Simulation summary

EAM (force field) run on Fe3Pt2PdNi6 (Pmm2) finished: lowest zone-center optical phonon frequency (negative if imaginary) = 72.38 cm-1
PBEsol run on CsPbI₃ (caesium lead triiodide) (Cmcm), (001)-plane biaxial strain: -0.8% finished: median energy of optical excitations = 4.486 eV, total energy per atom referenced to zero strain = 0.432 meV/atom, avg. in-plane stress (+ = tension) = -0.191 GPa